Simulation summary

## BaAg2(011) (Imma)/SiO2(100) (I-42d)
r2SCAN+rVV10 results
remark: this method failed a lab check: work of separation
work of separation (WoS): 1.24 J m-2